DFT results

Compound  System  Theory  Remark  Kinetic energy of the slab (at 333 fs) [eV]  Kinetic energy of the slab (at 374.3 fs) [eV]
Si(110), with one H on each top Si atom  one impact of a neutral 25 eV Ar atom, incident along the normal, aimed at a point 0.1 Å from the highest Si atom, on a line that passes 0.91 Å from H 1.2 Å above the top and 0.10 Å from Si at the top, slab at 0 K, depths below the host's highest atom, negative above it  r2SCAN molecular dynamics  one trajectory, not a mean  7.02  6.60